Relaxed structures from a DFT study of interstitial H near the interface of orthorhombic HfO2(100) on amorphous Al2O3

They can include metastable forms and reference structures, such as a clean host or a free molecule. Learned potentials proposed many of the starting structures, and made any amorphous part.

A periodic cell (Al54HHf50O181, charge +1), relaxed in r2SCAN:
286
Lattice="11.2608 0 0 0.0512 11.2991 0 0 0 24.4026" pbc="T T T"
O 6.168 1.577 0.099
O 7.08 3.947 0.053
O 3.606 8.151 0.109
O 7.458 8.69 0.126
O 4.494 10.724 0.089
O 1.386 3.403 0.165
O 4.66 4.462 0.236
O 8.582 6.1 0.163
O 10.043 10.053 0.369
O 8.925 2.167 0.487
O 11.081 6.457 0.535
O 1.813 10.953 0.54
Hf 6.4 11.045 0.939
Hf 1.895 1.659 1.128
Hf 8.821 4.239 1.14
Hf 4.123 6.366 1.052
Hf 11.053 8.334 1.216
Hf 1.064 5.061 1.415
Hf 9.834 0.619 1.545
Hf 5.512 3.021 1.46
Hf 7.51 7.192 1.499
Hf 3.243 9.692 1.459
O 3.759 1.787 1.823
O 8.146 10.888 1.974
O 10.595 4.011 2.07
O 1.537 8.54 2.069
O 5.897 6.138 2.223
O 9.422 7.896 2.408
O 0.428 1.137 2.491
O 2.801 5.616 2.522
O 5.088 10.166 2.461
O 7.295 3.394 2.554
O 6.046 1.191 2.685
O 3.855 7.954 2.72
O 1.628 3.373 2.766
O 8.336 5.64 2.779
O 10.556 10.213 2.831
O 0.397 6.338 3.135
O 7.088 8.494 3.127
O 2.655 10.861 3.147
O 9.37 1.742 3.225
O 4.876 3.906 3.237
Hf 4.333 0.628 3.705
Hf 8.782 9.619 3.683
Hf 11.107 2.877 3.76
Hf 6.573 5.102 3.844
Hf 2.114 7.39 3.773
Hf 7.524 1.825 4.063
Hf 3.058 4.063 4.102
Hf 9.842 6.34 4.061
Hf 5.309 8.61 4.08
Hf 0.809 10.845 4.089
O 3.152 1.992 4.623
O 7.687 11.05 4.627
O 9.952 4.3 4.656
O 5.415 6.561 4.695
O 0.941 8.802 4.65
O 0.143 1.281 5.121
O 2.397 5.808 5.126
O 9.174 8.077 5.08
O 4.665 10.354 5.111
O 6.902 3.525 5.179
O 5.765 1.289 5.341
O 1.291 3.533 5.382
O 8.05 5.807 5.357
O 3.537 8.08 5.368
O 10.316 10.327 5.4
O 8.784 2.013 5.833
O 11.051 6.538 5.828
O 6.57 8.811 5.821
O 2.059 11.034 5.848
O 4.299 4.27 5.851
Hf 1.929 1.777 6.375
Hf 8.708 4.067 6.378
Hf 4.204 6.328 6.389
Hf 10.956 8.595 6.373
Hf 6.479 10.854 6.362
Hf 9.935 0.606 6.702
Hf 5.469 2.854 6.721
Hf 0.952 5.12 6.704
Hf 7.731 7.389 6.697
Hf 3.241 9.647 6.724
O 6.048 6.215 7.243
O 3.753 1.695 7.283
O 10.522 3.95 7.286
O 1.519 8.513 7.288
O 8.28 10.752 7.297
O 0.459 1.104 7.731
O 2.727 5.626 7.711
O 7.248 3.391 7.758
O 9.499 7.918 7.756
O 5.041 10.152 7.783
O 6.123 1.131 7.994
O 1.583 3.359 8.02
O 8.424 5.641 7.958
O 3.88 7.905 7.999
O 10.622 10.146 7.997
O 9.37 1.73 8.483
O 4.891 3.949 8.476
O 0.385 6.247 8.461
O 7.157 8.464 8.465
O 2.688 10.739 8.495
Hf 4.364 0.575 9.002
Hf 11.039 2.857 9.024
Hf 6.621 5.112 8.967
Hf 2.099 7.361 8.987
Hf 8.83 9.668 9.039
Hf 3.066 3.977 9.301
Hf 9.844 6.356 9.333
Hf 0.819 10.8 9.275
Hf 7.565 1.84 9.393
Hf 5.362 8.559 9.375
O 5.367 6.49 9.793
O 3.151 1.946 9.889
O 9.961 4.326 9.944
O 0.952 8.778 9.915
O 7.688 11.105 9.949
O 2.414 5.706 10.234
O 0.168 1.216 10.306
O 6.946 3.569 10.361
O 9.268 8.083 10.415
O 8 5.86 10.523
O 4.712 10.312 10.475
O 10.271 10.387 10.595
O 5.706 1.325 10.653
O 1.293 3.504 10.725
O 3.524 8.027 10.695
O 6.719 8.842 11.007
O 8.829 2.031 11.149
O 4.318 4.179 11.152
O 11.109 6.592 11.193
O 2.084 10.919 11.156
Hf 1.871 1.608 11.497
Hf 4.138 6.167 11.475
Hf 8.605 4.152 11.629
Hf 11.028 8.717 11.622
Hf 6.492 10.819 11.657
Hf 0.917 5.109 11.942
Hf 7.847 7.398 11.927
Hf 9.977 0.637 12.118
Hf 5.362 2.724 12.147
Hf 3.337 9.585 12.056
O 5.75 6.848 12.386
O 10.443 4.146 12.594
O 3.421 1.988 12.713
O 8.389 10.665 12.666
O 2.535 6.078 12.757
O 1.526 8.547 12.779
O 0.41 1.635 12.918
O 7.091 3.401 12.945
O 6.089 0.944 13.145
O 8.253 5.699 13.073
O 9.666 8.057 13.108
O 5.189 9.803 13.137
O 11.021 10.318 13.088
O 1.413 3.918 13.812
O 7.372 8.245 13.759
O 2.797 10.554 13.816
O 9.398 1.983 13.86
Al 10.935 2.993 13.881
Al 5.616 7.772 13.911
O 3.781 8.056 14.033
Al 8.681 9.493 14.01
Al 2.919 2.918 14.139
O 4.44 3.813 14.092
Al 2.12 7.23 14.116
Al 1.164 9.973 14.155
Al 7.896 2.732 14.338
O 0.355 6.34 14.402
Al 7.677 5.739 14.744
Al 10.199 7.369 14.731
Al 6.315 0.356 14.776
O 5.911 6.129 14.835
Al 4.107 9.843 14.85
Al 4.468 5.161 15.186
O 7.655 10.441 15.232
O 1.368 8.467 15.317
O 8.081 4.134 15.41
Al 1.003 4.933 15.379
O 2.748 5.799 15.371
O 9.941 9.074 15.393
H 6.476 9.275 15.385
O 6.974 1.795 15.455
O 10.798 3.844 15.53
O 5.699 8.674 15.543
O 2.312 2.254 15.562
O 0.764 11.025 15.598
O 8.925 6.604 15.712
O 4.978 11.252 15.701
O 3.288 9.759 16.431
Al 1.616 1.006 16.464
Al 11.022 9.938 16.547
Al 9.381 3.946 16.636
O 4.445 4.855 16.935
Al 2.171 8.585 16.939
Al 8.24 10.241 16.924
Al 7.312 1.956 17.151
O 9.056 2.296 17.25
O 1.156 5.197 17.21
Al 6.17 8.059 17.202
O 6.678 6.376 17.443
O 7.878 8.587 17.398
Al 4.314 10.913 17.407
O 9.814 10.869 17.406
Al 2.915 5.617 17.462
O 7.274 0.258 17.693
O 0.464 1.45 17.739
Al 8.598 6.833 17.658
O 3.089 7.34 17.737
O 2.748 0.567 17.762
O 0.739 9.186 17.827
O 6.427 3.167 17.891
Al 5.92 4.795 17.911
O 5.306 9.362 17.935
O 9.043 5.045 17.971
Al 10.073 1.185 18.225
O 10.328 7.155 18.218
Al 0.218 5.828 18.584
O 5.029 0.282 18.942
Al 1.648 1.083 19.123
O 3.108 5.328 19.282
Al 0.055 8.325 19.297
Al 6.87 0.101 19.41
O 1.222 6.984 19.472
Al 4.968 9.218 19.63
O 1.682 2.836 19.718
O 5.824 4.912 19.668
O 7.975 6.766 19.713
Al 3.053 7.213 19.744
O 10.149 2.131 19.765
O 10.83 4.744 19.81
O 5.004 7.462 19.816
O 3.2 9.163 19.833
O 8.753 0.184 19.948
O 0.522 11.162 19.94
Al 9.021 5.115 19.98
O 9.785 8.872 20.125
Al 3.048 3.87 20.23
O 6.77 1.606 20.338
O 4.434 2.818 20.3
O 8.075 3.69 20.303
Al 6.294 6.426 20.333
O 6.412 9.989 20.334
Al 4.443 1.069 20.4
Al 0.099 3.193 20.403
O 2.761 0.545 20.453
Al 6.239 3.357 20.471
Al 8.559 1.969 20.617
Al 10.211 10.561 20.639
Al 2.043 10.22 20.728
O 0.816 8.925 20.965
Al 8.873 7.674 21.145
O 9.271 5.97 21.587
O 3.035 7.152 21.78
O 4.985 0.304 21.936
O 2.522 4.286 21.921
O 7.707 8.692 22.034
O 0.224 2.748 22.109
O 6.384 6.234 22.068
Al 6.314 10.274 22.086
O 6.191 3.492 22.278
O 8.704 2.052 22.384
O 0.467 6.331 22.435
Al 0.278 8.087 22.4
O 2.759 10.088 22.406
O 10.258 10.562 22.39
O 5.264 8.875 22.512
Al 2.129 5.887 22.631
Al 3.566 8.537 22.787
Al 1.796 2.98 22.904
O 9.829 7.978 22.894
Al 3.647 0.153 23.098
Al 6.545 7.762 23.099
Al 10.021 5.987 23.298
O 2.731 1.604 23.398
Al 7.261 2.467 23.388
Al 10.148 2.465 23.4
Al 6.014 4.956 23.392
Al 8.813 9.568 23.392
O 7.412 10.859 23.375
O 10 4.212 23.779
O 0.823 8.911 23.822
Al 0.269 10.658 23.793
O 11.117 1.113 24.225
O 5.879 6.665 24.318
O 2.414 5.827 24.36

A periodic cell (Al54HHf50O181, charge +1), relaxed in r2SCAN:
286
Lattice="11.2608 0 0 0.0512 11.2991 0 0 0 24.4026" pbc="T T T"
O 6.172 1.582 0.104
O 7.086 3.954 0.06
O 3.607 8.154 0.11
O 7.458 8.705 0.14
O 4.499 10.725 0.092
O 1.394 3.411 0.165
O 4.663 4.468 0.238
O 8.587 6.11 0.163
O 10.048 10.057 0.369
O 8.922 2.173 0.477
O 11.086 6.467 0.528
O 1.824 10.962 0.531
Hf 6.403 11.053 0.949
Hf 1.903 1.668 1.132
Hf 8.824 4.246 1.148
Hf 4.127 6.373 1.058
Hf 11.059 8.342 1.226
Hf 1.07 5.069 1.418
Hf 9.839 0.629 1.55
Hf 5.519 3.027 1.465
Hf 7.514 7.198 1.509
Hf 3.251 9.698 1.463
O 3.767 1.796 1.823
O 8.153 10.898 1.97
O 10.602 4.015 2.066
O 1.548 8.548 2.065
O 5.903 6.138 2.228
O 9.428 7.902 2.406
O 0.435 1.143 2.49
O 2.807 5.622 2.52
O 5.095 10.172 2.463
O 7.303 3.399 2.557
O 6.053 1.198 2.686
O 3.865 7.958 2.714
O 1.634 3.381 2.764
O 8.344 5.646 2.778
O 10.564 10.22 2.824
O 0.403 6.349 3.123
O 7.096 8.503 3.125
O 2.662 10.872 3.142
O 9.376 1.751 3.222
O 4.884 3.911 3.239
Hf 4.341 0.637 3.709
Hf 8.793 9.626 3.688
Hf 11.116 2.885 3.765
Hf 2.123 7.398 3.772
Hf 6.582 5.106 3.85
Hf 7.531 1.832 4.069
Hf 3.067 4.069 4.105
Hf 9.853 6.343 4.065
Hf 5.317 8.619 4.082
Hf 0.816 10.856 4.089
O 3.16 1.999 4.621
O 0.945 8.811 4.637
O 7.69 11.057 4.62
O 9.961 4.306 4.657
O 5.43 6.571 4.694
O 0.149 1.29 5.119
O 2.407 5.815 5.119
O 9.181 8.081 5.071
O 4.673 10.363 5.109
O 6.909 3.532 5.184
O 5.773 1.298 5.342
O 1.301 3.538 5.379
O 8.06 5.81 5.354
O 3.543 8.092 5.35
O 10.319 10.335 5.39
O 8.79 2.02 5.832
O 11.066 6.544 5.817
O 6.578 8.82 5.815
O 2.066 11.043 5.842
O 4.309 4.275 5.851
Hf 1.947 1.787 6.379
Hf 8.712 4.074 6.389
Hf 4.212 6.34 6.383
Hf 10.967 8.602 6.367
Hf 6.484 10.864 6.363
Hf 9.944 0.615 6.7
Hf 5.477 2.862 6.731
Hf 0.965 5.124 6.707
Hf 7.736 7.393 6.692
Hf 3.252 9.657 6.72
O 6.053 6.219 7.245
O 3.768 1.689 7.28
O 10.535 3.953 7.288
O 1.533 8.526 7.269
O 8.286 10.764 7.284
O 0.472 1.111 7.724
O 2.741 5.635 7.699
O 9.506 7.923 7.733
O 7.254 3.398 7.764
O 5.051 10.161 7.78
O 6.134 1.138 7.997
O 1.615 3.368 8.018
O 8.427 5.641 7.952
O 3.9 7.911 7.963
O 10.628 10.154 7.98
O 0.398 6.249 8.447
O 9.38 1.737 8.484
O 4.9 3.949 8.488
O 7.163 8.466 8.455
O 2.701 10.745 8.494
Hf 4.38 0.577 9.01
Hf 11.075 2.849 9.014
Hf 6.604 5.136 8.984
Hf 2.129 7.353 8.969
Hf 8.831 9.681 9.025
Hf 3.09 4.001 9.337
Hf 9.851 6.368 9.312
Hf 0.832 10.786 9.263
Hf 7.572 1.846 9.394
Hf 5.369 8.551 9.368
O 5.349 6.503 9.811
O 3.179 1.95 9.898
O 0.942 8.764 9.873
O 7.682 11.112 9.935
O 10.022 4.331 9.972
O 2.434 5.725 10.221
O 0.181 1.2 10.293
O 6.954 3.576 10.367
O 9.267 8.096 10.366
O 8.024 5.862 10.493
O 4.718 10.314 10.485
O 3.508 8.041 10.624
O 10.272 10.394 10.572
O 5.712 1.341 10.668
O 1.303 3.467 10.688
O 6.718 8.861 11.001
O 8.83 2.027 11.158
O 4.329 4.233 11.21
O 11.067 6.586 11.17
O 2.079 10.877 11.172
Hf 1.889 1.562 11.483
Hf 8.611 4.146 11.598
Hf 4.09 6.265 11.589
Hf 11.034 8.723 11.574
Hf 6.495 10.838 11.655
Hf 0.802 5.031 11.877
Hf 7.845 7.402 11.893
Hf 9.998 0.624 12.109
Hf 3.384 9.526 12.069
Hf 5.351 2.758 12.167
O 5.898 6.771 12.332
O 10.41 4.071 12.637
O 8.396 10.663 12.624
O 3.427 1.954 12.708
O 2.374 5.891 12.707
O 1.487 8.498 12.75
O 0.427 1.615 12.904
O 7.101 3.443 12.985
O 8.351 5.699 13.024
O 9.643 8.082 13.025
O 11.041 10.304 13.072
O 6.123 0.953 13.161
O 5.201 9.794 13.169
O 3.812 7.698 13.379
Al 5.615 7.792 13.841
O 7.373 8.248 13.784
O 9.421 1.913 13.897
Al 10.949 2.937 13.929
O 1.375 3.849 13.879
O 2.85 10.415 13.861
Al 2.123 7.138 13.999
Al 8.659 9.518 13.983
Al 2.892 2.856 14.144
O 4.413 3.76 14.114
Al 1.182 9.892 14.144
Al 7.926 2.691 14.333
O 0.315 6.304 14.392
Al 7.596 5.595 14.587
Al 10.209 7.357 14.558
Al 6.368 0.344 14.784
O 5.908 6.046 14.788
Al 4.194 9.928 14.964
Al 4.448 5.13 15.176
O 1.558 8.384 15.247
O 7.755 10.516 15.203
O 2.747 5.801 15.328
O 9.994 8.986 15.33
O 8.134 4.123 15.395
Al 0.982 4.923 15.376
O 6.972 1.816 15.468
O 2.313 2.094 15.523
O 8.8 6.676 15.527
O 5.232 8.48 15.452
O 10.782 3.83 15.59
O 0.749 10.934 15.593
H 8.374 7.526 15.791
O 5.045 11.296 15.769
Al 1.611 0.902 16.485
O 3.22 9.908 16.488
Al 10.955 9.908 16.538
Al 9.36 3.915 16.691
O 4.412 4.855 16.933
Al 2.195 8.608 16.906
Al 8.143 10.244 16.899
Al 6.018 8.07 16.972
Al 7.279 1.961 17.166
O 1.144 5.244 17.198
O 7.823 8.517 17.199
O 9.024 2.278 17.318
O 9.74 10.804 17.403
Al 2.904 5.655 17.455
O 6.598 6.42 17.477
Al 4.314 10.974 17.454
O 7.218 0.26 17.705
O 0.417 1.353 17.737
O 3.107 7.374 17.733
O 2.77 0.658 17.822
O 0.703 9.13 17.771
O 6.399 3.185 17.898
Al 5.878 4.812 17.921
O 5.343 9.388 17.892
O 8.951 5.071 17.977
Al 8.428 6.856 17.958
Al 10.024 1.114 18.281
O 10.238 7.15 18.28
Al 0.198 5.857 18.576
O 5.009 0.246 19.017
Al 1.618 1.106 19.134
O 3.1 5.354 19.276
Al 11.292 8.341 19.291
Al 6.863 0.109 19.429
O 1.207 7.008 19.45
Al 4.981 9.246 19.587
O 1.673 2.867 19.693
O 5.812 4.921 19.685
Al 3.045 7.25 19.736
O 10.167 2.151 19.781
O 10.817 4.754 19.79
O 7.928 6.803 19.754
O 4.966 7.494 19.847
O 3.197 9.204 19.807
O 8.794 0.212 19.883
O 0.508 11.149 19.93
Al 9.03 5.102 20.021
O 9.758 8.886 20.132
Al 3.048 3.889 20.215
O 6.794 1.612 20.345
O 4.429 2.822 20.304
O 8.068 3.7 20.314
O 6.443 9.975 20.335
Al 4.394 1.075 20.435
Al 0.108 3.216 20.41
Al 6.232 6.444 20.361
O 2.711 0.581 20.498
Al 6.234 3.357 20.483
Al 8.574 1.99 20.618
Al 10.213 10.563 20.649
Al 2.037 10.229 20.73
O 0.802 8.931 20.96
Al 8.883 7.695 21.197
O 9.265 5.979 21.593
O 3.012 7.174 21.777
O 4.975 0.3 21.941
O 2.528 4.296 21.912
O 0.238 2.768 22.112
O 6.371 6.24 22.084
O 7.702 8.697 22.059
Al 6.308 10.273 22.09
O 6.199 3.491 22.287
O 8.718 2.057 22.381
O 0.464 6.328 22.429
Al 0.292 8.086 22.403
O 2.756 10.088 22.405
O 10.247 10.578 22.395
O 5.263 8.879 22.525
Al 2.131 5.893 22.63
Al 3.565 8.542 22.792
Al 1.811 2.991 22.908
O 9.835 7.988 22.884
Al 3.638 0.151 23.112
Al 6.54 7.772 23.121
Al 10.029 5.991 23.316
O 2.744 1.616 23.402
Al 7.281 2.467 23.404
Al 10.158 2.472 23.402
Al 6.014 4.955 23.404
Al 8.807 9.586 23.409
O 7.41 10.87 23.37
O 10.002 4.218 23.778
O 0.824 8.918 23.821
Al 0.273 10.665 23.798
O 11.121 1.121 24.225
O 5.887 6.67 24.334
O 2.418 5.833 24.357

A periodic cell (Al54HHf50O181, net moment 1 μB), relaxed in r2SCAN:
286
Lattice="11.2608 0 0 0.0512 11.2991 0 0 0 24.4026" pbc="T T T"
O 6.179 1.587 0.108
O 7.086 3.958 0.066
O 3.614 8.159 0.119
O 7.471 8.684 0.12
O 4.496 10.732 0.096
O 1.392 3.408 0.171
O 4.664 4.468 0.236
O 8.587 6.11 0.169
O 10.049 10.052 0.374
O 8.916 2.18 0.477
O 11.086 6.461 0.535
O 1.815 10.963 0.54
Hf 6.403 11.062 0.945
Hf 1.906 1.668 1.136
Hf 8.826 4.26 1.15
Hf 4.134 6.378 1.054
Hf 11.061 8.332 1.218
Hf 1.075 5.076 1.422
Hf 5.526 3.04 1.468
Hf 7.52 7.213 1.507
Hf 3.251 9.708 1.469
Hf 9.841 0.634 1.55
O 3.768 1.811 1.825
O 8.15 10.907 1.967
O 10.603 4.026 2.064
O 1.544 8.563 2.066
O 5.905 6.163 2.221
O 9.428 7.923 2.416
O 0.435 1.166 2.495
O 2.808 5.646 2.525
O 5.095 10.196 2.47
O 7.305 3.423 2.562
O 6.055 1.22 2.693
O 3.864 7.984 2.726
O 1.635 3.402 2.772
O 8.345 5.668 2.788
O 10.558 10.254 2.838
O 0.4 6.372 3.13
O 7.094 8.523 3.129
O 2.662 10.896 3.147
O 9.376 1.77 3.22
O 4.884 3.939 3.235
Hf 4.34 0.667 3.717
Hf 8.789 9.654 3.694
Hf 11.111 2.914 3.77
Hf 2.118 7.431 3.779
Hf 6.579 5.141 3.854
Hf 7.535 1.864 4.075
Hf 3.066 4.104 4.108
Hf 9.85 6.382 4.078
Hf 5.316 8.655 4.089
Hf 0.814 10.89 4.101
O 3.162 2.035 4.625
O 0.944 8.847 4.643
O 7.689 11.087 4.621
O 9.955 4.341 4.655
O 5.427 6.605 4.691
O 0.151 1.328 5.13
O 2.405 5.854 5.122
O 9.179 8.124 5.088
O 4.676 10.402 5.121
O 6.908 3.57 5.182
O 5.779 1.337 5.346
O 1.296 3.583 5.377
O 8.059 5.855 5.372
O 3.546 8.132 5.361
O 10.324 10.378 5.4
O 8.791 2.058 5.83
O 4.31 4.321 5.845
O 11.062 6.593 5.826
O 6.577 8.857 5.829
O 2.061 11.082 5.86
Hf 1.94 1.834 6.392
Hf 8.706 4.111 6.394
Hf 4.214 6.39 6.39
Hf 10.971 8.658 6.386
Hf 6.494 10.905 6.374
Hf 9.955 0.654 6.725
Hf 5.473 2.909 6.728
Hf 0.965 5.176 6.708
Hf 7.74 7.445 6.718
Hf 3.259 9.704 6.742
O 6.054 6.287 7.246
O 3.767 1.729 7.28
O 10.529 4.015 7.281
O 1.537 8.558 7.269
O 8.295 10.794 7.29
O 0.472 1.186 7.749
O 2.737 5.699 7.698
O 7.242 3.459 7.759
O 9.516 7.977 7.759
O 5.077 10.205 7.798
O 6.133 1.188 7.997
O 1.623 3.428 7.998
O 8.417 5.7 7.978
O 3.909 7.966 7.978
O 10.649 10.228 7.996
O 9.357 1.809 8.466
O 4.897 4.041 8.459
O 0.385 6.286 8.464
O 7.174 8.512 8.505
O 2.734 10.747 8.521
Hf 4.381 0.631 9.017
Hf 11.063 2.914 8.998
Hf 6.591 5.207 8.993
Hf 2.121 7.421 8.974
Hf 8.883 9.719 9.039
Hf 3.092 4.083 9.317
Hf 9.841 6.401 9.342
Hf 7.557 1.916 9.39
Hf 5.364 8.629 9.394
Hf 0.866 10.864 9.363
O 5.336 6.58 9.819
O 3.3 2.086 9.903
O 0.919 8.762 9.909
O 7.723 11.146 9.93
O 9.973 4.376 9.961
O 2.413 5.796 10.223
O 6.919 3.65 10.345
O 11.234 1.284 10.353
O 9.234 8.129 10.418
O 7.996 5.929 10.546
O 4.724 10.401 10.537
O 1.281 3.518 10.622
O 3.497 8.143 10.649
O 10.32 10.38 10.625
O 5.751 1.38 10.663
O 6.641 8.892 11.111
O 8.735 2.1 11.166
O 4.29 4.316 11.196
O 11.036 6.606 11.219
Hf 1.855 1.586 11.336
O 2.002 10.828 11.284
Hf 8.564 4.215 11.644
Hf 4.062 6.347 11.569
Hf 11.034 8.693 11.603
Hf 6.572 10.929 11.666
Hf 0.811 5.04 11.888
Hf 9.993 0.746 12.024
Hf 7.809 7.442 11.957
Hf 5.306 2.832 12.113
Hf 3.434 9.644 12.116
O 5.877 6.662 12.376
O 3.443 1.876 12.615
O 10.399 4.09 12.601
O 8.45 10.675 12.582
O 2.366 5.961 12.709
O 1.43 8.537 12.834
O 0.424 1.622 12.878
O 7.025 3.587 12.952
O 6.438 1.154 13.141
O 8.38 5.767 13.107
O 9.56 8.139 13.126
O 5.31 10.183 13.343
O 10.912 10.334 13.263
O 3.834 7.793 13.364
O 9.371 1.922 13.795
O 1.367 3.858 13.813
Al 10.91 2.933 13.889
O 7.17 8.091 13.898
Al 9.285 9.827 13.949
O 2.862 10.393 13.931
Al 2.828 2.755 14.038
Al 2.091 7.148 14.04
Al 5.507 7.444 13.994
O 4.364 3.645 14.072
Al 7.741 2.507 14.175
Al 1.197 9.853 14.224
O 0.291 6.33 14.432
H 7.29 8.871 14.474
Al 6.35 0.156 14.638
Al 7.65 5.516 14.698
Al 10.053 7.256 14.682
O 5.872 5.85 14.825
Al 4.22 9.892 15.021
O 7.879 10.347 15.094
Al 4.401 4.945 15.208
O 8.063 3.929 15.341
O 2.765 5.751 15.306
O 1.658 8.361 15.315
O 7.02 1.584 15.447
Al 0.974 4.905 15.353
O 10.142 8.934 15.412
O 2.27 2.069 15.466
O 10.781 3.792 15.54
O 5.193 8.375 15.497
O 8.825 6.484 15.694
O 0.786 10.9 15.659
O 5.126 11.22 15.813
Al 1.642 0.899 16.5
O 3.248 9.91 16.548
Al 9.328 3.844 16.607
Al 11.042 9.857 16.638
Al 8.199 10.171 16.863
O 4.378 4.722 16.961
Al 6.048 8.032 17.026
Al 2.274 8.577 16.968
Al 7.308 1.869 17.107
O 1.171 5.176 17.187
O 7.802 8.51 17.25
O 9.051 2.212 17.291
O 6.585 6.347 17.426
O 9.784 10.759 17.419
Al 2.915 5.589 17.488
Al 4.365 10.974 17.475
Al 8.518 6.778 17.597
O 7.276 0.176 17.693
O 2.82 0.696 17.824
O 0.45 1.326 17.76
O 6.434 3.113 17.828
O 3.15 7.306 17.763
Al 5.902 4.735 17.888
O 8.985 4.991 17.932
O 0.798 9.107 17.856
O 5.334 9.349 17.924
O 10.285 7.117 18.204
Al 10.045 1.09 18.269
Al 0.2 5.805 18.539
O 5.066 0.276 18.996
Al 1.653 1.086 19.149
O 3.12 5.308 19.305
Al 0.055 8.267 19.299
Al 6.898 0.072 19.412
O 1.22 6.931 19.456
Al 5.003 9.172 19.61
O 1.686 2.836 19.73
O 5.836 4.859 19.652
O 7.96 6.743 19.691
O 10.181 2.112 19.78
O 10.815 4.728 19.77
Al 3.065 7.19 19.755
O 3.224 9.149 19.835
O 8.809 0.173 19.905
Al 9.013 5.103 19.936
O 4.991 7.429 19.859
O 0.544 11.129 19.961
O 9.793 8.846 20.122
Al 3.066 3.851 20.245
O 6.815 1.579 20.35
O 4.45 2.796 20.334
O 8.088 3.677 20.308
Al 6.289 6.384 20.31
O 6.433 9.963 20.343
Al 4.439 1.05 20.429
Al 0.102 3.201 20.403
O 2.759 0.535 20.488
Al 6.262 3.325 20.491
Al 8.591 1.965 20.615
Al 10.236 10.527 20.641
Al 2.055 10.193 20.728
O 0.828 8.885 20.961
Al 8.865 7.652 21.122
O 9.28 5.96 21.563
O 3.034 7.145 21.793
O 2.541 4.279 21.934
O 4.991 0.292 21.955
O 7.721 8.673 22.035
O 0.233 2.768 22.115
O 6.392 6.212 22.055
Al 6.315 10.265 22.091
O 6.218 3.475 22.293
O 8.726 2.041 22.384
O 0.471 6.315 22.439
Al 0.284 8.072 22.407
O 2.764 10.071 22.412
O 10.262 10.541 22.391
O 5.276 8.865 22.525
Al 2.135 5.878 22.638
Al 3.578 8.527 22.793
Al 1.804 2.981 22.912
O 9.836 7.96 22.901
Al 3.64 0.144 23.102
Al 6.556 7.744 23.087
Al 10.018 5.988 23.286
O 2.735 1.603 23.403
Al 7.301 2.465 23.414
Al 10.158 2.474 23.4
Al 6.02 4.949 23.39
Al 8.818 9.554 23.394
O 7.417 10.852 23.375
O 9.994 4.219 23.777
O 0.827 8.91 23.823
Al 0.269 10.656 23.799
O 11.113 1.115 24.224
O 5.884 6.659 24.307
O 2.421 5.833 24.365
